bare W(110) versus amorphous Si3N4 with 4.3 NH2 and 4.3 NH per nm², initial uptake of Mo(C6H6)2 after the inhibitor aniline (100 Pa; a layer with a one-molecule gap in each cell wherever it stays), precursor at 10 Pa
functional: transition-state theory on r²SCAN+rVV10 (no better than guessing on published processes)
remark: this method missed its lab check on sticking probabilities; first steps on ideal surfaces, not a film's selectivity; one patch of a glass that a learned potential made; the limits are for a further step that takes 1 s or no time; the slab has a lower form; this approach missed its lab check on selectivity; uptake on Si3N4 may be too low; uptake on W(110) may be too high
lower limit of log10 of the uptake rate on W(110) over that on Si3N4 (150 °C): 16.8
lower limit of log10 of the uptake rate on W(110) over that on Si3N4 (250 °C): 14.5
lower limit of log10 of the uptake rate on W(110) over that on Si3N4 (350 °C): 13.0
upper limit of log10 of the uptake rate on W(110) over that on Si3N4 (150 °C): 20.4
upper limit of log10 of the uptake rate on W(110) over that on Si3N4 (250 °C): 17.4
upper limit of log10 of the uptake rate on W(110) over that on Si3N4 (350 °C): 15.2